DFT results

When C on Si's site next to Sn on Si's site in alpha-quartz SiO2 in P3221 (charge +1, spin 1/2, about C1 symmetry, nucleus: Sn with 4 O at 1.88 to 1.99 Å, part of the defect, 3.41 Å from the atom with the most spin) is calculated with r2SCAN on HSE06 geometries (remark: the isotropic part lacks core polarization), the isotropic ¹¹⁹Sn hyperfine coupling a is -2.41 MHz and the axial ¹¹⁹Sn hyperfine coupling b (A∥ = a + 2b) is -0.66 MHz.

We ran DD-PBE0 on HSE06 geometries on Al at the Sn position in tetragonal rutile SnO₂ (charge +1, spin 1, about C1 symmetry, nucleus: Sn with 6 O at 2.06 to 2.11 Å, 3.64 Å from the atom with the most spin, mean of 2 alike) (remark: the isotropic part lacks core polarization) and found that its isotropic ¹¹⁹Sn hyperfine coupling a is 12.5 MHz and its axial ¹¹⁹Sn hyperfine coupling b (A∥ = a + 2b) is 0.30 MHz.

When the vacancy–Sn complex (V(O)–Sn(Hf)) in monoclinic HfO₂ (charge +1, spin 1/2, on the O site with 3 Hf at a mean 2.08 Å, about C1 symmetry, nucleus: Sn with 6 O at 2.07 to 2.33 Å, part of the defect and with the most spin) is calculated with DD-PBE0 on HSE06 geometries (remark: this charge is never the stable one; the isotropic part lacks core polarization), the isotropic ¹¹⁹Sn hyperfine coupling a is -11584 MHz and the axial ¹¹⁹Sn hyperfine coupling b (A∥ = a + 2b) is -175 MHz.

When Sn at the Si position in beta-Si₃N₄ (charge -1, spin 1/2, about Cs symmetry, nucleus: Sn with 4 N at 2.03 to 2.11 Å, part of the defect and with the most spin) is calculated with hybrid DFT (HSE06) (remark: this charge is never the stable one; the isotropic part lacks core polarization), the isotropic ¹¹⁹Sn hyperfine coupling a is -11450 MHz and the axial ¹¹⁹Sn hyperfine coupling b (A∥ = a + 2b) is -201 MHz.